crystal	space group	method	result
CaMgRh2Ge2	P4mm	DFT-r2SCAN	⟨q<sub>Bader</sub>⟩(Ca) 1.36 e; ⟨q<sub>Bader</sub>⟩(Mg) 1.51 e; ⟨q<sub>Bader</sub>⟩(Rh) -0.78 e; ⟨q<sub>Bader</sub>⟩(Ge) -0.65 e
As1 Na4 S8 Sc3	R-3m	r2SCAN shifted to the HSE06 gap	refractive index for 589 nm light polarised normal to the c axis 2.93; real part of the refractive index for E ∥ c at 589 nm 2.50